Calculated properties

With PBEsol, we obtain for tetragonal Au$_2$Ag$_3$ [I4/mmm] (P = 3 GPa) a lowest zone-centre optic mode frequency (negative when imaginary) of 82.55 cm⁻¹.
Calculations on hexagonal ordered Mg$_{0.5}$Zn$_{0.5}$O [P$\bar{6}$m2] (biaxial ε$_∥$ = +2%, (10$\bar{1}$0) plane) with LDA yield an E$_{strained}$ − E$_{unstrained}$ of 4.556 meV atom⁻¹ and a ⟨σ$_∥$⟩ (tension positive) of 3.451 GPa.
Calculations on trigonal AgCuF$_6$ [P312] with SevenNet-l3i5 (machine-learned potential) yield a formation energy of -1.20 eV per atom.
Calculations on monoclinic ordered MgHf$_{0.5}$Zr$_{0.5}$N$_2$ [P2/m] with PBEsol (remark: doubtful) yield an average electron effective mass of 0.34 m_0.